Computed values

Formula	Space group	Case	Method	Remark	Workfunction [eV]
(100)-oriented BaMgAgGe2 surface	No. 119	6.8 Å thick film	HISS+SOC	-	3.55
Ti5TaCo6	-	(010)-oriented film, ~12 Å slab cut parallel to the {110} planes of the cubic parent structure	MS-B86bl	doubtful	4.02
(100)-oriented CoNi2Au3Sn6 surface	No. 12	19.0 Å thick film	r2SCAN+rVV10	-	4.71
Cr3CoTe8	No. 12	freestanding sheet, 2-layer	r2SCAN	-	5.31